| compound | symmetry | functional | formation energy [eV atom⁻¹] |
|---|---|---|---|
| Ba-Au-Al compound BaAuAl3 | Cmcm, #63 | r²SCAN | -0.50 |
| lithium samarium dysprosium selenide (Li3Sm2DySe6) | C2/m, #12 | r²SCAN | -1.95 |
| B2Mo2Ru5Si | P4/mbm, #127 | r²SCAN | -0.42 |
| potassium copper iron fluoride (K3Cu2FeF9) | P-3m1, #164 | r2SCAN+U | -2.52 |
| B8Ba4O19Te | Cc, #9 | r²SCAN | -2.71 |
| lanthanum copper germanide (LaCu2Ge2) | I4/mmm, #139 | r²SCAN | -0.60 |
| Mg-Zn compound Mg5Zn3 | C2/m, #12 | r²SCAN | -0.05 |
| Mo-Ni-Ga compound MoNiGa | Imma, #74 | r²SCAN | -0.24 |
| Ce5CmP6 | C2/m | r2SCAN+rVV10 | -1.72 |
| K2BaZn2S4 | C2/m | r2SCAN+rVV10 | -1.42 |
| Ti4SnP2S | P-6m2 | r²SCAN | -1.16 |
| NaV3(SO4)2(OH)6 | R-3m | r2SCAN+U | -1.80 |